Task: estimate the MACE-MPA-0 (machine-learned potential) result for Zr₃LuN₄ [Pm-3m].
Answer: bulk modulus 247 GPa

Q: What does hybrid DFT (HSE06) give for Rb2PdF3Cl [Amm2] (+4.5% shear strain between [001] and [010]) (remark: without LO-TO splitting)?
A: The highest zone-center phonon is 510 cm⁻¹.

Task: estimate the hybrid DFT (HSE06) result for AlW₂C [P6₃/mmc].
Answer: calculated band gap 0.00 eV

Q: What does LAK give for IrKF₆ [R-3m]?
A: The largest spin moment on one atom is 1.399 μB.

Q: What does DFT (PBEsol) give for OsTeSe [Pmn2₁] (cell parameters taken from FeTeSe) (remark: doubtful: two programs disagree under PBEsol)?
A: The calculated band gap is 0.54 eV.

Task: estimate the SevenNet-l3i5 (machine-learned potential) result for Al₂Ru [P4/mmm].
Answer: highest zone-centre vibration of the computed cell 397.2 cm⁻¹

Q: What does DFT (r2SCAN) give for Li₅NBr₂ [Immm] (pressurized to 8 GPa)?
A: The lowest optical phonon at the zone centre (negative if imaginary) is 102.1 cm⁻¹, the mean electronic relative permittivity is 3.736 and the long-wavelength refractive index (mean over directions) is 1.933.

Q: What does vdW-DF3-opt2 give for Ag2GaBTe3Se [P1] (remark: doubtful: it includes the strain energy of another functional's geometry)?
A: The formation energy is -0.05 eV per atom.

Q: What does DFT (r2SCAN) give for Zr4AuGa [I422]?
A: The volume is 20.8 Å³ per atom.

Q: What does DFT (PBEsol) give for Ga₃Al₃Ni₄Ta₂ [I4/mmm]?
A: The volume is 13.2 Å³ per atom.

Q: What does PET-OMAD-S (machine-learned potential) give for GaIn₄As₄Sb [I-4m2] ((001) in-plane biaxial strain of +0.75%)?
A: The lowest optical phonon at the zone centre (negative if imaginary) is 36.84 cm⁻¹.

Task: estimate the PBEsol+D3(BJ) result for InSrCsBr₆ [P312].
Answer: calculated band gap 2.82 eV